Simulation summary

crystal	space group	method	result
FeSe4O10	Pnc2	r2SCAN+U	nearest neighbours (Se–O) 1.66 Å; nearest neighbours (Fe–O) 1.98 Å
Ca2Ti6O11N2	Cm	DFT (r2SCAN)	nearest neighbours (Ti–O) 1.74 Å; nearest neighbours (Ti–N) 1.85 Å; nearest neighbours (Ca–O) 2.40 Å
Y3Pd5	P-62m	DFT (r2SCAN)	reflectance (450 nm) 49 %; reflectance (550 nm) 49 %; reflectance (633 nm) 50 %; reflectance (650 nm) 50 %
ordered Ge0.125Si0.875	P-43m	DFT (r2SCAN)	electrons per atom (filled shells, Ge 4s) 1.3; band centre from the valence band top (filled shells, Ge 4s) -9.35 eV; electrons per atom (filled shells, Ge 4p) 2.8; band centre from the valence band top (filled shells, Ge 4p) -3.54 eV; electrons per atom (filled shells, Si 3p) 2.8; band centre from the valence band top (filled shells, Si 3p) -3.70 eV
SrGaSb (strontium gallium antimonide)	Pnma	r2SCAN+rVV10	electrons per atom (filled shells, Ga 4s) 1.3; band centre from the Fermi level (filled shells, Ga 4s) -6.55 eV; electrons per atom (filled shells, Ga 4p) 2.1; electrons per atom (filled shells, Sb 5s) 1.6; band centre from the Fermi level (filled shells, Sb 5s) -9.29 eV; electrons per atom (filled shells, Sb 5p) 4.3
intermetallic TiNi3	P63/mmc	DFT (r2SCAN)	resistivity times mean free path along worst axis 55.3 ×10⁻¹⁶ Ω m²
CoRh2Pd	R3m	DFT (r2SCAN)	nearest neighbours (Co–Rh) 2.54 Å; nearest neighbours (Pd–Pd) 2.68 Å
monoclinic HfO2	P21/c	DFT (r2SCAN)	hole mass (along b) 1.5 m_e; hole mass (along c) 2.2 m_e; hole mass (normal to the bc plane) 15 m_e
Rb2KTlF4 (rubidium potassium thallium fluoride)	P2/m	DFT (r2SCAN)	volume 21.3 Å³ per atom
ordered Ba0.4Sr0.4Ca0.2	Immm	DFT (r2SCAN)	net magnetic moment 0.00 μB per atom
PbUV2O9 (lead uranium vanadium oxide)	P21/c	r2SCAN shifted to the HSE06 gap	refractive index at long wavelengths 2.08; electronic permittivity 4.32; refractive index at 589 nm 2.15; birefringence at long wavelengths 0.055; birefringence at 589 nm 0.067; Abbe number 22
ZnTiW(PO4)3	R3c	r2SCAN+U	electrons per atom (filled shells, Zn 3d) 10; band centre from the valence band top (filled shells, Zn 3d) -7.25 eV; electrons per atom (filled shells, Ti 3d) 1.9; band centre from the valence band top (filled shells, Ti 3d) -6.36 eV; electrons per atom (filled shells, W 5d) 3.9; band centre from the valence band top (filled shells, W 5d) -3.19 eV
CsCr(PO4)2	P-3	r2SCAN+U	site moments (Cr) 1.57 μB
C10H10V	P21/c	r2SCAN+rVV10	mean electron effective mass 5.10 electron masses
intermetallic Co2FeGa	P4/mmm	DFT (r2SCAN)	bulk modulus 185 GPa
Rb2NaCu2Br6 (rubidium sodium copper bromide)	C2/m	r2SCAN+U+rVV10	magnetisation 0.034 T; spin polarisation at Fermi level -100 %
HfAgSi	P-6m2	DFT (r2SCAN)	bulk modulus 144 GPa
VIrGe	F-43m	r2SCAN + SOC	valence spin splitting 0.00 meV; valence spin splitting coefficient α 0.06 eV Å; conduction spin splitting 0.00 meV
intermetallic CaCo2In3	Cmcm	DFT (r2SCAN)	mean Bader charge (Ca) 1.32 e; mean Bader charge (Co) -0.41 e; mean Bader charge (In) -0.17 e
La2Rh3GaGe4 (lanthanum rhodium gallium germanide)	P-4m2	DFT (r2SCAN)	states at the Fermi level 0.53 per eV per atom
ScTi2Se4 (scandium titanium selenide)	C2/m	DFT (r2SCAN)	shear modulus 41.6 GPa; Young's modulus 103 GPa; Poisson ratio 0.24; density 5.05 g/cm³; hydrostatic bulk modulus 66.5 GPa; universal anisotropy index 0.11
KPuO2 (potassium plutonium oxide)	P63/mmc	DFT (r2SCAN)	formation energy -2.71 eV per atom
ErFe4Al9Si6 (erbium iron aluminum silicide)	P42/nmc	DFT (r2SCAN)	mean Bader basin volume (Er) 14.5 Å³; mean Bader basin volume (Fe) 21.2 Å³; mean Bader basin volume (Al) 7.6 Å³; mean Bader basin volume (Si) 18.3 Å³
K2Tl3NpS6 (potassium thallium neptunium sulfide)	C2/m	r2SCAN+rVV10	volume 27.9 Å³ per atom